rev-vdW-DF2 run on CCHC adsorbed on the Rh(111) surface precovered with 4.0 × 10^14 CO/cm², in-plane cell area 1.01 nm² (remark: this method missed its lab check on clean surfaces) finished: formation energy (against CH4(g) and H2(g)) = 3.93 eV, change in adsorption energy from the clean surface (positive if weaker) = 0.08 eV
HSE06 (relaxed in HSE06) run on an O vacancy holding two H in amorphous In-Ga oxide (In:Ga = 1:5), mean over sites, Fermi level at the conduction band minimum, against ½O2 and ½H2 (remark: a learned potential made the glass; not checked against measurements) finished: formation energy (charge +2) = 4.09 eV, formation energy (charge 0) = 4.10 eV
HSE06 (relaxed in HSE06) run on F interstitial in amorphous InGaZnO4, at a site where it rests at charge -1 as a fluoride ion, with F bonded to Ga at 2.02 Å, In at 2.22 Å, Zn at 2.29 Å, Fermi level at the conduction band minimum, against ½F2 (remark: a learned potential made the glass; not checked against measurements; one site in one model) finished: formation energy (charge -1) = -2.74 eV
rev-vdW-DF2 run on W((CH3)3CN)2 adsorbed on W(110) (remark: this method missed its lab check) finished: formation energy (against W(s), CH4(g), NH3(g) and H2(g)) = 3.14 eV
HISS run on an interstitial O2 molecule in amorphous In-Ga-Zn oxide (In:Ga:Zn = 2:3:1), at a site beside a void where it rests at charge 0 as a triplet O2 molecule, with O bonded to no metal, and O bonded to Zn at 2.21 Å, Fermi level at the conduction band minimum, against O2 gas (remark: a learned potential made the glass; not checked against measurements, and a related check on crystals missed; without dispersion; one site in one model) finished: formation energy (charge 0) = 1.83 eV, formation energy (charge -1) = 0.12 eV, formation energy (charge -2) = -0.86 eV
r²SCAN+rVV10//rev-vdW-DF2 run on cyclo[CH2CH2CH2CH2CH] adsorbed on Si-terminated C49-TiSi2(021) (axes a < c < b) (remark: the same calculation in rev-vdW-DF2 missed its lab check) finished: formation energy (against CH4(g) and H2(g)) = 3.40 eV
optB88-vdW//rev-vdW-DF2 run on adsorbed CH2CH on Si-terminated Mo5Si3(110) (remark: the same calculation in rev-vdW-DF2 missed its lab check) finished: formation energy (against CH4(g) and H2(g)) = 1.60 eV
RPBE//rev-vdW-DF2 run on AlH3Cl_ads on cobalt (0001) (remark: the same calculation in rev-vdW-DF2 missed its lab check) finished: formation energy (against Al(s), HCl(g) and H2(g)) = -2.47 eV
rev-vdW-DF2 run on atomic O adsorbed on Mo(110) precovered with 1.7 PhEt per nm², 1.75 nm² cell, PhEt: ethylbenzene (remark: this method missed its lab check on clean surfaces; the search may have missed a lower arrangement of the layer) finished: formation energy (against H2O(g) and H2(g)) = -1.88 eV
DFT (r2SCAN) run on one added water molecule (whole or as two hydroxyls) in amorphous In-Ga-Zn oxide (In:Ga:Zn = 1:4:1), at a site beside a void where it rests at charge 0 as two hydroxyls, with O bonded to Ga at 1.90 Å, Zn at 2.08 Å, In at 2.38 Å, and O bonded to Zn at 1.96 Å, Zn at 2.11 Å, In at 2.28 Å, Fermi level at the conduction band minimum, against water vapour (remark: a learned potential made the glass; not checked against measurements, and a related check on crystals missed; without dispersion; one site in one model; includes a lasting rearrangement of the glass) finished: formation energy (charge 0) = -0.86 eV
optB88-vdW//rev-vdW-DF2 run on CH2CHCH2O_ads on ruthenium (0001) (remark: the same calculation in rev-vdW-DF2 missed its lab check) finished: formation energy (against CH4(g), H2O(g) and H2(g)) = 2.00 eV
RPBE//rev-vdW-DF2 run on SiH3SiHSiH3 on Si-terminated tetragonal MoSi2(112) with 12.1 preadsorbed O atoms per nm², in-plane cell area 1.24 nm² (remark: the same calculation in rev-vdW-DF2 missed its lab check on clean surfaces; the surface itself rearranges; the layer has a lower arrangement that the search missed; may include a further rebuilding of the surface) finished: formation energy (against SiH4(g) and H2(g)) = 0.67 eV, change in adsorption energy from the clean surface (positive if weaker) = 0.95 eV
DFT (PBEsol) run on Ir self-adatom on fcc Ir(111), larger supercell (150 sites), unreconstructed surface (remark: not checked against measurements) finished: formation energy (against the bulk) = 2.05 eV
rev-vdW-DF2 run on adsorbed CH3N on Si-terminated Mo3Si(110) (remark: this method missed its lab check) finished: formation energy (against CH4(g), NH3(g) and H2(g)) = 0.37 eV
optB88-vdW//rev-vdW-DF2 run on Mo((CH3)3CN)(NH2) adsorbed on Mo/N-terminated β-Mo2N(001) (remark: the same calculation in rev-vdW-DF2 missed its lab check; the program warned about an electronic state) finished: formation energy (against Mo(s), CH4(g), NH3(g) and H2(g)) = 0.67 eV
r²SCAN+rVV10//rev-vdW-DF2 run on AlCp adsorbed on Al/Ni-terminated NiAl(110) (remark: the same calculation in rev-vdW-DF2 missed its lab check) finished: formation energy (against AlCp(g)) = -2.86 eV, formation energy (against Al(s), CH4(g) and H2(g)) = 4.88 eV